P substituting for As in Sc2CoAs in Amm2 (1 in 6) was studied in AM05 (remark: doubtful: it includes the strain energy of another functional's geometry), where its energy of substitution equals -0.5 eV. Within PBEsol, orthorhombic K2ZnO2 in Ibam, No. 72 is found to have a calculated max. energy gap near E_F of 2.113 eV and a calculated energy of the lowest unoccupied state relative to the highest occupied state of 2.113 eV. Within MS-PBEl, Sb substituting for vanadium in L12 VRh3 (1/8 substitution) (remark: doubtful: it includes the strain energy of another functional's geometry) is found to have an energy of substitution of 0.5 eV. Within PET-OMat-S (machine-learned potential), MoCrAsP3 in Cm is found to have a speed of sound (shear waves, polycrystal) of 3.951 km/s and a Debye temperature (elastic) of 534.8 K. A neutral La-on-Mn antisite in LaMnIn5 in P4/mmm (28-atom cell) was studied in r²SCAN, where its average DOS within approximately ±0.4 eV of the Fermi level equals 0.507 states/eV per atom, its spin polarization near the Fermi level equals -3.11 %, its total magnetic moment per cell equals 10.69 Bohr magnetons and its largest single-site spin moment (m_max) equals 3.919 Bohr magnetons. tetragonal TaNbPd in P4/nmm, No. 129 was studied in HSE06, where its average DOS within approximately ±0.4 eV of the Fermi level equals 0.617 states/eV per atom. the tetragonal Ca5Ag (110) surface in P4/mmm, No. 123 (t_film = 8.0 Å) was studied in LDA, where its work function equals 1.9 eV. Within HSE06, Ru substituting for Rh in tetragonal Hf2RhNiCu2Al2 in P-4m2, No. 115 (1/4 substitution) is found to have an average DOS within approximately ±0.4 eV of the Fermi level of 0.416 states/eV per atom. Within PBEsol, Ni substituting for Pt in orthorhombic MnFe5PtPd in Amm2, No. 38 (1/4 substitution) is found to have an average DOS within approximately ±0.4 eV of the Fermi level of 0.966 states/eV per atom, a spin polarization near the Fermi level of -28.13 %, a total magnetic moment per cell of 70.3 Bohr magnetons and a largest single-site spin moment (m_max) of 3.235 Bohr magnetons. Within AK13, C substituting for N (site 5 of 5) in orthorhombic Sc5Al3N8 in Pmmm, No. 47 (dopant: C, 3.12%) is found to have a calculated max. energy gap near E_F of 0.896 eV and a calculated energy of the lowest unoccupied state relative to the highest occupied state of 0.000 eV. Within HSE12s, the (001) surface of MgZr3 in Pmmn (11.0 Å film) is found to have a work function of 3.5 eV. The neutral H interstitial in monoclinic SrSnGeO5 in C2/c, No. 15 (32-atom supercell, referenced to the pure elements) was studied in SCAN+rVV10 (remark: doubtful: it includes the strain energy of another functional's geometry), where its formation energy equals 1.6 eV. Within PBEsol, tetragonal HfTiCoIn in P4mm, No. 99 (remark: without LO-TO splitting) is found to have a highest Γ-point phonon frequency of 210 cm-1. Within r²SCAN, Nb substituting for Sc (16-fold site) in triclinic Sc3Pt7Si4 in P-1, No. 2 (1/6 substitution) is found to have an a of 3.935 angstrom, a cell parameter along the b axis of 7.710 angstrom, a unit cell dimension c of 8.081 angstrom, an average nearest-neighbor distance at the 16-coordinate dopant site of 3.119 angstrom and a per-atom volume change ΔV/V_0 of -1.031 %. Within MACE-MPA-0 (machine-learned potential), monoclinic TaCrMo4C4 in P2/m, No. 10 is found to have a speed of sound (shear waves, polycrystal) of 3.502 km/s and a Debye temperature (elastic) of 518.1 K. A neutral Pt monovacancy (next to 2 Ni, 8 Pt and 2 Zn) in orthorhombic Pt6NiZn2 in Fmmm, No. 69 (27-site supercell) was studied in PBEsol (remark: doubtful), where its total magnetic moment per cell equals 1.506 Bohr magnetons.